{"compound": "B6 Gd1 H24 K3", "space_group": "P21/c", "method": "r2SCAN", "mean net atomic charge of K from Bader analysis [e]": 0.88, "mean net atomic charge of Gd from Bader analysis [e]": 2.07, "mean net atomic charge of B from Bader analysis [e]": 1.79, "mean net atomic charge of H from Bader analysis [e]": -0.65}
{"compound": "Cs1 O8 P2 Sb1", "space_group": "P-3", "method": "r2SCAN", "energy offset between the first and second valence bands [eV]": 0.00}